MoRu7 [P-6m2] was studied in r²SCAN, where its G equals 197 GPa and its modulus of elasticity equals 493 GPa.
olivine-type Al$_{2}$BeO$_{4}$ was studied in r²SCAN, where its G equals 163 GPa and its modulus of elasticity equals 398 GPa. When it is measured, the shear modulus is 160 GPa (chrysoberyl, single crystal, 298 K, isotropic average) and the Young's modulus is 470 GPa (chrysoberyl, single crystal, approximate value).
Within r²SCAN, TiTa4C5 [R-3m] is found to have a density ρ of 12.64 g/cm³, an energy above the convex hull of competing phases of 21 meV atom⁻¹, a cohesive energy of 8.23 eV atom⁻¹ and a N(E$_{F}$) of 0.28 per eV per atom.
Within r²SCAN, the (310) surface of SnO2 [Pbca] is found to have a surface energy γ of 1.40 J/m².